Calculations on a sheet of Sn2PtS2Se4 (+0.8% biaxial strain in its plane) with DFT (PBEsol) yield an ionisation energy of 5.77 eV.

With r2SCAN meta-GGA, we obtain for a two-dimensional structure of TiPt2S2Se4 (uniaxial Δa/a0 = +1%, with a the shortest lattice vector) (remark: doubtful) an ionisation energy of 5.87 eV.